Computed values

Calculations on a sheet of MoS2 with HSEsol yield an E$_{vac}$ − E$_{VBM}$ of 6.4 eV.
Calculations on the (311) face of Ni (d$_{slab}$ = 8.3 Å) with LDA yield a mean nearest-neighbour distance of 2.357 angstrom, a film thickness (nucleus to nucleus) of 6.971 angstrom and a shortest interatomic distance of 2.343 angstrom.
With HSEsol, we obtain for the (010) surface of HfO2 (space group P21212) (5.1 Å film) a theoretical E$_g$ of 4.4 eV. Experimentally, bulk HfO2 (amorphous) has a band gap of 5.7 eV (electron energy loss spectroscopy).
With PBE, we obtain for the (110) face of MnP$_4$Rh (space group #10) (d$_{slab}$ = 4.8 Å) (remark: doubtful) a D(E) averaged from about 0.2 eV below to about 0.2 eV above E$_F$ of 0.277 states/eV per atom.
With r2SCAN, we obtain for the (111) face of fluorite-type NiSi$_2$ (d$_{slab}$ = 12.6 Å) (remark: doubtful: it includes the strain energy of another functional's geometry) a specific surface energy of 1.1 J/m2.
Calculations on AlIrRuTi (space group #99) with r2SCAN yield a volume per atom of 14 Å^3/atom.
Calculations on the (001) face of MoSi$_6$W$_2$ (space group #21) (d$_{slab}$ = 6.6 Å) with LDA yield a WF of 4.6 eV.
Calculations on the (11$\bar{2}$0) face of NaSScTe (space group #160) (d$_{slab}$ = 6.0 Å) with PET-OMAD-S (machine-learned potential) yield a specific surface energy of 0.7 J/m2.
With r2SCAN, we obtain for neutral interstitial C ($\mathrm{C_{i}}$) in C$_4$Hf$_5$N (space group #166) (30-atom simulation cell, with respect to the elemental phases) a formation enthalpy of 4.4 eV.
Calculations on CsGaS2-mC16 (space group C2/c) with LDA yield a theoretical E$_g$ of 3.1 eV.
Calculations on a N-on-O substitution ($\mathrm{N_{O}}$) (next to 3 Al) in AlIn$_2$O$_6$Sc (space group #187) (1 out of 18) with HSE03 yield a theoretical widest gap in the density of states around E$_F$ of 3.078 eV, a theoretical energy gap between occupied and unoccupied states of 3.078 eV, a total spin moment per cell of 1 μ_B and a maximum atom-resolved spin moment of 0.648 μ_B.
Calculations on C$_2$HfSi (space group #156) with PBEsol yield a formation enthalpy of -0.1 eV atom⁻¹.
With MACE-MPA-0 (machine-learned potential), we obtain for a vanadium-on-Ta substitution in SSe$_3$TaW (space group #156) (1 out of 4) (remark: doubtful: it includes the strain energy of another functional's geometry) a substitution energy of 0.6 eV.
Calculations on the (110) face of Mg$_3$O$_4$Zn (space group #123) (d$_{slab}$ = 8.5 Å) with PBE yield an E$_{vac}$ − E$_{VBM}$ of 4.9 eV.
Calculations on a (001) film of BaLa2HfO6 (about 9 Å thick (on the ordered crystal's own axes), with Sc for the outermost La) with PBEsol yield an electron affinity χ of 2.2 eV.
With PET-OMAD-S (machine-learned potential), we obtain for Ge$_{11}$Si (space group #156) a formation enthalpy of 0.0 eV atom⁻¹.
Calculations on a Ni-on-Zn substitution ($\mathrm{Ni_{Zn}}$) (site 2 of 2) in CdO$_3$Zn$_2$ (space group #4) (1 out of 8) with HSE06 yield a theoretical widest gap in the density of states around E$_F$ of 1.200 eV, a theoretical energy gap between occupied and unoccupied states of 1.200 eV, a total spin moment per cell of 2 μ_B and a maximum atom-resolved spin moment of 1.662 μ_B.
With LDA, we obtain for PdS$_2$ (space group #61) (remark: doubtful) a D(E) averaged from about 0.4 eV below to about 0.4 eV above E$_F$ of 0.222 states/eV per atom.
Calculations on an Au-on-Ag substitution ($\mathrm{Au_{Ag}}$) in AgAl$_3$ (space group #12) (1 out of 9) with LDA (remark: doubtful) yield a D(E) averaged from about 0.4 eV below to about 0.4 eV above E$_F$ of 0.310 states/eV per atom.
With PET-MAD-S 1.6 (machine-learned potential), we obtain for Mg$_3$Te$_4$Zn (space group #186) a formation enthalpy of -1.0 eV atom⁻¹.
With r2SCAN, we obtain for the (001) face of Ge$_4$Si$_2$Ta$_3$ (space group #5) (d$_{slab}$ = 13.4 Å) a WF of 4.3 eV.
With PBEsol, we obtain for the (110) face of CrMo$_2$ (space group #139) (d$_{slab}$ = 6.5 Å) (remark: doubtful) a D(E) averaged from about 0.2 eV below to about 0.2 eV above E$_F$ of 1.052 states/eV per atom.
With AM05, we obtain for the (010) surface of Fe3CoPdNi (space group Amm2) (3.6 Å film) a theoretical E$_g$ of 0.0 eV.
Calculations on MoS$_4$V (space group #164) with optB86b-vdW yield a D(E) averaged from about 0.4 eV below to about 0.4 eV above E$_F$ of 0.301 states/eV per atom, a near-E$_F$ spin polarization of -15.23 % and a maximum atom-resolved spin moment of 0.659 μ_B.
With LDA, we obtain for the (001) surface of CoNi2Si6 (space group Immm) (22.6 Å film) a theoretical E$_g$ of 0.0 eV.
With PBE, we obtain for a (100) film of Fe3C (about 8 Å thick, with Os for the outermost Fe) a D(E) averaged from about 0.2 eV below to about 0.2 eV above E$_F$ of 0.959 states/eV per atom, a near-E$_F$ spin polarization of -19.85 % and a maximum atom-resolved spin moment of 2.406 μ_B.
With r2SCAN, we obtain for Cu$_4$KSe$_3$ (space group #123) a D(E) averaged from about 0.4 eV below to about 0.4 eV above E$_F$ of 0.474 states/eV per atom.
With vdW-DF, we obtain for the (001) surface of Mg4Sb2O (space group I4/mmm) (21.6 Å film) (remark: doubtful: it includes the strain energy of another functional's geometry) a specific surface energy of 0.5 J/m2.
Calculations on the (10-11) surface of trigonal Te (space group P3121) (12.8 Å film) with WC (remark: doubtful: it includes the strain energy of another functional's geometry) yield a specific surface energy of 0.3 J/m2.
With PBE, we obtain for the (11$\bar{2}$0) face of HfO$_4$Ta (space group #166) (d$_{slab}$ = 7.1 Å) a mean nearest-neighbour distance of 2.014 angstrom, a film thickness (nucleus to nucleus) of 5.639 angstrom and a shortest interatomic distance of 1.979 angstrom.
Calculations on Ru substituting for Fe in ilmenite TiFeO3 (space group R-3) (1 in 8) with PBEsol yield a unit cell dimension a of 5.020 angstrom, a lattice parameter c of 13.90 angstrom, an average distance from the dopant site to its 6 nearest neighbors of 2.057 angstrom and a change in average atomic volume of 0.331 %.
Calculations on Al$_5$CuW$_2$ (space group #65) (at a (110) biaxial strain of +1.6%) with PBE yield a unit cell dimension a of 5.330 angstrom, a lattice constant b of 5.435 angstrom and a lattice parameter c of 8.382 angstrom.